DFT results

At the vdW-DF2 level, AgAlLi2 [Fm-3m] shows a DOS within ~0.2 eV of E_F of 0.338 states/eV per atom, an average electron speed at the Fermi level of 10.02 10⁵ m/s, a G_Hill of 17.09 GPa, an E_VRH of 44.73 GPa, a single-crystal elastic constant C11 of 42.72 GPa and a single-crystal elastic constant C12 of 36.96 GPa.
At the hybrid DFT (HSE06) level, a sheet of Bi2MnTe4 (under an in-plane biaxial strain of +1.6%) shows a net magnetization of 0.71 μ_B/atom.
According to HSE06@PBE, zinc-blende gallium nitride [F-43m] (under biaxial strain of +1.2% in the (001) plane) has a theoretical E_g (direct) of 2.860 eV. When unstrained GaN (cubic, F-43m) is measured, the band gap is 3.3 eV.
According to HSE06@PBE, GaInO6Y2 [P-6m2] has a theoretical E_g (direct) of 3.950 eV.